DFT results

* the intermediate in the aqueous cleavage of the Si-N bond of Si(NH2)-NH at a corner of the cage Si4(NH)6, whose other corners bear H (a cluster model of silicon nitride) by acid hydrolysis with H3O⁺, 3 further explicit waters, etchant at 1 mol/L, associative path; at this point: adduct: B3LYP-D4/C-PCM Si–N_LG distance (LG: leaving group) 2.036 Å, d(Si–O) of the new bond 1.948 Å, ∠(new bond, bond to LG) 177 deg
* sixth intermediate in the aqueous cleavage of the Si-N bond of Si(NH2)F2-NH2 (a cluster model of silicon nitride) by F⁻, 3 further explicit waters, etchant at 1 mol/L, associative path; at this point: adduct: B3LYP-D4/C-PCM Si–N_LG distance (LG: leaving group) 1.955 Å, d(Si–O) of the new bond 1.659 Å, ∠(new bond, bond to LG) 94 deg
* second transition structure in the reaction where HF cleaves the Si–N bond of Si(NH₂)₂F–NHSiH₃ (a molecular model of silicon nitride) in water, 6 further explicit waters, etchant at 1 mol/L, associative path; at this point: Si-O forms: B3LYP-D4/C-PCM Si–N_LG distance (LG: leaving group) 1.749 Å, imag. freq. (abs. value) 114 cm⁻¹, r(Si–O, forming) 2.501 Å, angle between the forming bond and the leaving-group bond 169 deg
* first saddle point on the pathway for aqueous-phase Si–N cleavage by H₃PO₄ in a Si(NH₂)₂F–NHSiH₃ cluster representing silicon nitride, no further explicit waters, etchant at 1 mol/L, associative path; at this point: Si-O forms: B3LYP-D4/C-PCM Si–N_LG distance (LG: leaving group) 1.686 Å, imag. freq. (abs. value) 73 cm⁻¹, r(Si–O, forming) 2.870 Å, angle between the forming bond and the leaving-group bond 77 deg
* first Si-N hydrolysis intermediate (silicon nitride cluster model Si(NHSiH₃)₃-NH₂, NH₃-assisted, aqueous), 3 further explicit waters, etchant at 1 mol/L, associative path; at this point: adduct: B3LYP-D4/C-PCM Si–N_LG distance (LG: leaving group) 1.778 Å, d(Si–O) of the new bond 1.871 Å, ∠(new bond, bond to LG) 89 deg
* third intermediate in the aqueous cleavage of the Si-N bond of Si(NH2)2F-NHSiH3 (a cluster model of silicon nitride) by H3PO4, 2 further explicit waters, etchant at 1 mol/L, associative path; at this point: adduct: B3LYP-D4/C-PCM Si–N_LG distance (LG: leaving group) 1.764 Å
* intermediate in the aqueous cleavage of the Si-N bond of Si(NHSiH3)3-NH2 (a cluster model of silicon nitride) by HF with acetic acid, 3 further explicit waters, etchant at 1 mol/L, its parts already together, associative path; at this point: adduct: B3LYP-D4/C-PCM Si–N_LG distance (LG: leaving group) 1.972 Å, d(Si–F) of the new bond 1.745 Å, ∠(new bond, bond to LG) 179 deg
* first transition state in the aqueous cleavage of the Si-N bond of Si(NH2)3-NH2 (a cluster model of silicon nitride) by HF with acetic acid, 3 further explicit waters, etchant at 1 mol/L, its parts already together, associative path; at this point: Si-F forms: B3LYP-D4/C-PCM Si–N_LG distance (LG: leaving group) 1.866 Å, imag. freq. (abs. value) 136 cm⁻¹, r(Si–F, forming) 2.224 Å, angle between the forming bond and the leaving-group bond 76 deg
* the first intermediate in the aqueous cleavage of the Si-N bond of SiF3-N(SiH3)2 (a cluster model of silicon nitride) by two HF, 3 further explicit waters, etchant at 1 mol/L, its parts already together, associative path; at this point: adduct: B3LYP-D4/C-PCM Si–N_LG distance (LG: leaving group) 1.729 Å
* aqueous Si(OH)3-NH2, before any attack on the bond shown by the dash: B3LYP-D4/C-PCM Si–N_LG distance (LG: leaving group) 1.694 Å
* second intermediate that forms as the OH⁻ ion splits the Si–N bond of an aqueous Si(NH₂)(OH)₂-NHSiH₃ cluster used to model Si3N4, 3 further explicit waters, etchant at 1 mol/L, associative path; at this point: adduct: B3LYP-D4/C-PCM Si–N_LG distance (LG: leaving group) 1.755 Å
* the fifth transition state in the aqueous cleavage of the Si-N bond of Si(NH2)3-NHSiH3 (a cluster model of silicon nitride) by H3PO4 with H3O⁺, 3 further explicit waters, etchant at 1 mol/L, its parts already together, associative path; at this point: H transfer: B3LYP-D4/C-PCM Si–N_LG distance (LG: leaving group) 1.843 Å, imag. freq. (abs. value) 554 cm⁻¹
* second transition state in the aqueous cleavage of the Si-N bond of SiF3-N(SiH3)2 (a cluster model of silicon nitride) by acid hydrolysis with H3O⁺, 3 further explicit waters, etchant at 1 mol/L, associative path; at this point: 2 H transfers: B3LYP-D4/C-PCM Si–N_LG distance (LG: leaving group) 1.722 Å, imag. freq. (abs. value) 125 cm⁻¹
* second transition state in the aqueous cleavage of the Si-N bond of Si(NHSiH3)2(NH2)-NH2 (a cluster model of silicon nitride) by water, 3 further explicit waters, in pure water, associative path; at this point: Si-N breaks: B3LYP-D4/C-PCM Si–N_LG distance (LG: leaving group) 2.619 Å, imag. freq. (abs. value) 105 cm⁻¹
* fourth intermediate in the aqueous cleavage of the Si-N bond of SiF3-NHSiH3 (a cluster model of silicon nitride) by F⁻ with NH4⁺, 3 further explicit waters, etchant at 1 mol/L, its parts already together, associative path; at this point: adduct: B3LYP-D4/C-PCM Si–N_LG distance (LG: leaving group) 1.994 Å, d(Si–O) of the new bond 1.744 Å, ∠(new bond, bond to LG) 89 deg
* sixth intermediate in the aqueous cleavage of the Si-N bond of Si(NH2)2F-NHSiH3 (a cluster model of silicon nitride) by acetic acid, 3 further explicit waters, etchant at 1 mol/L, associative path; at this point: adduct: B3LYP-D4/C-PCM Si–N_LG distance (LG: leaving group) 1.987 Å
* first transition state in the aqueous cleavage of the Si-N bond of Si(NH2)F2-NHSiH3 (a cluster model of silicon nitride) by acid hydrolysis with H3O⁺, 3 further explicit waters, etchant at 1 mol/L, associative path; at this point: Si-O forms: B3LYP-D4/C-PCM Si–N_LG distance (LG: leaving group) 1.662 Å, imag. freq. (abs. value) 107 cm⁻¹, r(Si–O, forming) 3.190 Å, angle between the forming bond and the leaving-group bond 78 deg
* the third transition state in the aqueous cleavage of the Si-N bond of Si(OSiH3)(NH2)2-NHSiH3 (a cluster model of silicon oxynitride) by water (helped by H3PO4), 3 further explicit waters, etchant at 1 mol/L, associative path; at this point: Si-O forms: B3LYP-D4/C-PCM Si–N_LG distance (LG: leaving group) 1.751 Å, imag. freq. (abs. value) 119 cm⁻¹, r(Si–O, forming) 2.657 Å, angle between the forming bond and the leaving-group bond 77 deg
* TS1 of Si(NHSiH₃)₂(OH)-NHSiH₃ + H2O (silicon nitride cluster model, Si–N cleavage, HF-assisted, aq.), 3 further explicit waters, etchant at 1 mol/L, associative path; at this point: Si-O forms: B3LYP-D4/C-PCM Si–N_LG distance (LG: leaving group) 1.892 Å, imag. freq. (abs. value) 44 cm⁻¹, r(Si–O, forming) 2.788 Å, angle between the forming bond and the leaving-group bond 176 deg
* fifth transition state in the aqueous cleavage of the Si-N bond of Si(NH2)2F-NHSiH3 (a cluster model of silicon nitride) by water (helped by NH4⁺), 3 further explicit waters, etchant at 1 mol/L, associative path; at this point: Si-O forms and H transfer: B3LYP-D4/C-PCM Si–N_LG distance (LG: leaving group) 1.730 Å, imag. freq. (abs. value) 62 cm⁻¹, r(Si–O, forming) 2.551 Å, angle between the forming bond and the leaving-group bond 177 deg
* the second intermediate in the aqueous cleavage of the Si-N bond of Si(NH2)2(OH)-NHSiH3 (a cluster model of silicon nitride) by OH⁻ with N(CH3)4⁺, 3 further explicit waters, etchant at 1 mol/L, its parts already together, associative path; at this point: adduct: B3LYP-D4/C-PCM Si–N_LG distance (LG: leaving group) 2.084 Å
* reactant complex of the gas-phase reaction Si(CH3)3(N(CH3)2) + HOSiH2OSiH2OH → Si(CH3)3(OSiH2OSiH2OH) + HN(CH3)2, singlet; second reactant: a molecular model of a pair of neighbouring silanols; surface modeled: silica: ωB97X-D3(BJ) silicon–nitrogen distance for the bond that the reaction cleaves 1.77 Å, Mayer bond order (MBO) of the Si–N bond cleaved during the reaction 0.91, hydrogen–oxygen distance for the bond that the reaction cleaves 1.00 Å, Mayer bond order (MBO) of the H–O bond cleaved during the reaction 0.83, r_Si–O (bond formed during the reaction) 3.78 Å, Mayer bond index of the Si-O bond that the reaction creates 0.00
* third saddle point on the path by which water, aided by NH₃, cleaves the Si–N bond of the silicon nitride model compound Si(NH₂)₂F-NHSiH₃ in aqueous solution, 3 further explicit waters, etchant at 1 mol/L, associative path; at this point: H transfer: B3LYP-D4/C-PCM Si–N_LG distance (LG: leaving group) 1.743 Å, imag. freq. (abs. value) 532 cm⁻¹
* the first intermediate in the aqueous cleavage of the Si-N bond of Si(NHSiH3)2(NH2)-NHSiH3 (a cluster model of silicon nitride) by HF with H3O⁺, 3 further explicit waters, etchant at 1 mol/L, its parts already together, associative path; at this point: adduct: B3LYP-D4/C-PCM Si–N_LG distance (LG: leaving group) 1.734 Å, d(Si–F) of the new bond 1.762 Å, ∠(new bond, bond to LG) 91 deg